Hf(NEtMe)4 adsorbed on amorphous Si3N4 with 4.3 NH2 and 4.3 NH per nm² (not dissociated, surface concentration 0.43E14 cm-2) was studied in RPBE-D3//r2SCAN+rVV10 (remark: not checked against measurements; partly dissociated, with a bond stretched by over 18%; one small patch, and a learned potential made the glass; the surface is metastable, as it has a lower form; a bond of the surface opens), where its Ead (negative values indicate attraction to the surface) equals -1.43 eV.